First-principles data

Formula & Symmetry & Case & Method & Remark & Result \\
\hline
clean (110) surface of tungsten & - & Br atom (in Br4Hf; bonded to Hf, and to 3 W of the surface; one of 2 alike) of reacted HfBr4 (split into Br2Hf (on W) and 2 × Br (on W)), coverage 0.88 per nm² & r2SCAN ΔSCF on r2SCAN+rVV10 geometries & its lab check passed, but had no case like this; other products may be lower & Fermi-referenced Br 3d5/2 XPS binding energy calibrated to a single measured peak 69.98 eV \\
decomposition of adsorbed Rh(CH$_{2}$CHCH$_{2}$)(CO)$_{2}$ to adsorbed Rh(CH$_{2}$CHCH$_{2}$)(CO) and adsorbed CO on Al/Rh-terminated RhAl(110) & - & - & rev-vdW-DF2 & this method puts whole depositions too far uphill & surface reaction energy ΔE, each adsorbate in its own cell -0.41 eV \\
(101) surface of α-cristobalite SiO$_{2}$ with a single-silanol density of 4.9 nm⁻² & - & etch step (*O)3Si(OH) + H2O(g) + NH3(g) → (*O)2Si(OH)2 + *OH + NH3(g) (H2O breaking the Si-O back bond, with NH3 as the proton's relay), 1.63 nm² cell & r2SCAN+rVV10 & not checked against measurements; a better way to the gas may need less & desorption energy of the gas-phase product 0.71 eV \\
Si(001)-2×1 with adsorbed H on all spectator sites & - & band of the antisymmetric Sn-H stretch of SnH3 bonded to Ge (2 modes per cell) at the reacting site after the step SnH4(g) → SnH3* + H* (at the two atoms of one dimer (bare Ge and bare Ge)), 2.4 nm² cell & PBEsol & the product may have lower forms & intensity-weighted mean harmonic frequency 1870 cm⁻¹ \\
decomposition of adsorbed BN(C(CH$_{3}$)(NCH$_{3}$))(CH$_{3}$) to adsorbed Me-amd and an adsorbed boron atom on Rh(111) & - & Me-amd: N,N'-dimethylacetamidinate & harmonic transition-state theory on rev-vdW-DF2 & this method missed its lab check on barriers & log10 of the forward rate constant in s⁻¹ at 200 °C -2.3; log10 of the forward rate constant in s⁻¹ at 300 °C 0.3; log10 of the forward rate constant in s⁻¹ at 400 °C 2.2; log10 of the reverse rate constant in s⁻¹ at 300 °C, per site at unit coverages 8.6 \\
layer of adsorbed NH on Si-terminated TiSi(210) (lattice parameters b < c < a) & - & 0.97 nm² cell & RPBE//rev-vdW-DF2 & not checked against measurements & average formation energy per adsorbate at a coverage of 1.0 nm⁻², relative to gas-phase NH$_{3}$ and H$_{2}$ -0.41 eV; average formation energy per adsorbate at a coverage of 4.1 nm⁻², relative to gas-phase NH$_{3}$ and H$_{2}$ -0.33 eV; average formation energy per adsorbate at a coverage of 6.2 nm⁻², relative to gas-phase NH$_{3}$ and H$_{2}$ -0.20 eV; average formation energy per adsorbate at a coverage of 8.2 nm⁻², relative to gas-phase NH$_{3}$ and H$_{2}$ -0.17 eV; average formation energy per adsorbate at a coverage of 9.2 nm⁻², relative to gas-phase NH$_{3}$ and H$_{2}$ -0.08 eV; average formation energy per adsorbate at a coverage of 10.3 nm⁻², relative to gas-phase NH$_{3}$ and H$_{2}$ 0.00 eV \\
clean (110) surface of molybdenum & - & N atom (bonded to 2 C and Si, and to Mo of the surface) of intact adsorbed SiMe3(NEt2), coverage 0.89 per nm² & RPBE ΔSCF on r2SCAN+rVV10 geometries & not checked against measurements & core-level N 1s binding-energy shift (relative to N bonded to 2 C and Si in gaseous SiMe3(NEt2), after adding the adsorbate-free surface's work function) 0.43 eV \\
amorphous In-Ga-Zn-O (In:Ga:Zn = 2:3:1) & - & - & r2SCAN & a learned potential made the glass & fraction of 4-fold coordinated In atoms 4 %; fraction of 5-fold coordinated In atoms 42 %; fraction of 6-fold coordinated In atoms 54 %; fraction of 7-fold coordinated In atoms 1 % \\
Al$_{2}$O$_{3}$-covered GaN(0001) & - & Al atom (bonded to 3 O at 1.68 to 1.73 Å; 2.0 Å from the defect's centre; 4.6 Å into the amorphous Al2O3 from the interface at the Ga face (0001) of GaN) at an O vacancy (charge +2; 4.8 Å into the amorphous Al2O3 from the interface at the Ga face (0001) of GaN) in a stack & PBEsol ΔSCF on HSE06 geometries & atoms' shifts narrowly missed their lab check; one small model of the interface; the glass has partly ordered; includes a wider rearrangement of the stack; a final state kept from drawing electrons into an empty level; the frozen core made Al's shifts 12% off in test molecules; not converged with the cell's size & Al 2p chemical shift relative to the same atom in the absence of the defect 1.69 eV; initial-state Al 2p binding energy shift relative to the same atom in the defect-free structure 1.73 eV \\
bare copper(111) & - & reaction [C2H5S]* + Hf(NMe2)4 → NMe2* + [C2H5S]Hf(NMe2)3 (Hf(NMe2)4 = tetrakis(dimethylamido)hafnium) at a full inhibitor layer of ethanethiol (bound by EtSH → C2H5S* + ½ H2; 6.1 per nm²), 1.48 nm² cell & rev-vdW-DF2//r2SCAN+rVV10 & not checked against measurements; a surface atom is drawn up, over an unknown barrier & energy of the adsorbed products relative to the separated reactants 1.45 eV; ΔE$_{rxn}$ (separated reactants → separated products) 1.59 eV \\
ordered Ge$_{0.25}$Si$_{0.75}$ & #115 & Hf dopant on a Ge site (Hf$_\text{Ge}$), an ordered alloy & HSE06 & this method missed its lab check & sole stable charge state 0.00 e \\
low-density a-InGaZnO$_{4}$ (ρ = 5.24 g/cm³) & - & Zn atom (bonded to 4 O; 3.42 Å from the defect) at interstitial H (charge +1; as a hydroxyl; nearest metals Zn at 2.4 Å, In at 2.6 Å, In at 2.9 Å, In at 3.1 Å and Ga at 3.2 Å) & LAK on r2SCAN geometries & such values missed their lab check; a learned potential made the glass; the sign means little, as η is near 1 & ⁶⁷Zn quadrupole coupling C_Q (eQV_zz/h) -13.8 MHz \\
solid ZnF$_{2}$ & P42/mnm & etch reaction ZnF2(s) + TMEDA(g) → ZnF2(TMEDA)(g) (TMEDA = tetramethylethylenediamine) & rev-vdW-DF2//r2SCAN+rVV10 & only r2SCAN+rVV10 has a lab check's verdict & overall reaction energy, normalized per atom removed 0.53 eV \\
β-Si$_{3}$N$_{4}$ & #176 & Si self-interstitial (Si$_\text{i}$), net spin 0 μB at charge 0 and 1 μB at charge -1 & r2SCAN & the spin is unsure; a lower electronic state was found; such energies were too low in their lab check & E$_{em}$ for electron capture at q = 0 (vertical, if radiative) 0.19 eV; vertical photoionisation energy for electron release from charge state -1 2.88 eV; vertical emission energy for radiative capture of a hole by the defect in charge state -1 2.11 eV; vertical photoionization energy for hole emission from charge state 0 4.79 eV \\
TiN(111) covered by a complete O layer continuing the N sublattice, with H on one third of the O atoms & - & dicarbonyl(cyclopentadienyl)(ethyl)ruthenium adsorbed, 0.93 nm² cell & r2SCAN+rVV10 & - & minimum O(molecule)–H(surface) distance 2.18 Å; sum of the Bader net atomic charges over the adsorbed molecule 0.04 e \\
surface reaction SiBr$_{3}$I(ads) → SiBr$_{2}$I(ads) + Br(ads) on C49-TiSi$_{2}$(021) with Si termination (lattice parameters a < c < b) & - & - & harmonic transition-state theory on RPBE//rev-vdW-DF2 & the reactant is unbound in this method, so this means little & log10 of the forward rate constant in s⁻¹ at 200 °C 9.7; log10 of the forward rate constant in s⁻¹ at 300 °C 10.2; log10 of the forward rate constant in s⁻¹ at 400 °C 10.5 \\
Ge-O• near GeO$_{2}$/Ge(001) (model 2) & - & 4.3 Å into the amorphous GeO2 from interface 2 & HSE06 & one site in one model; one charge is only metastable; this method missed its lab check; includes rebonding & vertical trap level E$_{T}$ − E$_{V}$(Ge) for charge 0 → -1 0.82 eV; lattice relaxation energy following the vertical 0 → -1 transition 1.85 eV; mass-weighted structural difference between the equilibrium geometries in charge states 0 and -1 16.0 amu^½ Å \\
regular O atom near the a-Al$_{2}$O$_{3}$/a-InGaZn$_{4}$O$_{7}$ interface & - & 2.6 Å into the amorphous InGaZn4O7 from interface 2, total charge +1, reaction: O-H → H on another O, sought towards the channel's middle & r2SCAN + harmonic transition-state theory & one path at one site in one model; only H's modes are counted, with one too many at the saddle; no tunnelling; not checked against measurements & ratio of forward rate constants for H and D, k$_{f}$(H)/k$_{f}$(D), at 125 °C 1.0; ratio of forward rate constants for H and D, k$_{f}$(H)/k$_{f}$(D), at 400 °C 1.1; reverse H/D kinetic isotope effect at 125 °C 1.0; reverse H/D kinetic isotope effect at 400 °C 1.1 \\
ZrRhSn & #189 & r2SCAN structure & r2SCAN & - & product of bulk resistivity and electron mean free path for current along a, with constant mean free path 235 ×10⁻¹⁶ Ω m²; product of bulk resistivity and electron mean free path for current along c, with constant mean free path 12.9 ×10⁻¹⁶ Ω m²; ρλ product (constant mean free path, from the direction-averaged conductivity) 34.9 ×10⁻¹⁶ Ω m² \\
gas-phase DI process e⁻ + Co(SiCl$_{3}$)(CO)$_{3}$ → 2e⁻ + Co(CO)$_{3}$⁺ + SiCl$_{3}$ & - & - & ωB97M-V//ωB97X-D3(BJ) & not checked against measurements; the double hybrid and the other functionals disagree & thermochemical reaction threshold ΔE(0 K) 9.08 eV \\
wurtzite AlN alloyed with B and Y at 8.33% and 8.33% of the cation sites, respectively & - & stress-free, one quasi-random Al40B4Y4N48 cell & r2SCAN+rVV10 & - & mean in-plane Born effective charge of Al (plane normal to c) 2.57 e; mean Z*$_{33}$ of Al (3 ∥ c) 2.74 e; mean in-plane Born effective charge of B (plane normal to c) 2.31 e; mean Z*$_{33}$ of B (3 ∥ c) 2.42 e; mean in-plane Born effective charge of Y (plane normal to c) 3.26 e; mean Z*$_{33}$ of Y (3 ∥ c) 3.26 e \\
gas-phase dissociation SiH2(NHtBu) → SiH(NHtBu) + H & - & - & PBE0-D3(BJ)//ωB97X-D3(BJ) & not checked against measurements & BDE at 0 K 2.21 eV \\
the gas-phase dissociation CHFBrI⁻ (in loosely held pieces) → CHFI⁻ + Br & - & - & ωB97M-V//ωB97X-D3(BJ) & not checked against measurements & 0 K dissociation energy 2.43 eV \\
SnO$_{2}$:Sb (P42/mnm, 6.25% of the Sn sublattice, [Sb] = 1.7×10²¹ cm⁻³) & - & periodic array of neutral dopants, at the undoped r2SCAN lattice, no spin-orbit coupling & LAK on r2SCAN geometries & not checked against measurements & Fermi level referenced to the CBM in the charged, jellium-compensated undoped cell with as many conduction electrons 1.542 eV \\